Q: What does r²SCAN+D4, from the optical spectrum give for Ta4Nb3 (space group R-3m)?
A: The free-carrier plasma energy is 8.07 eV.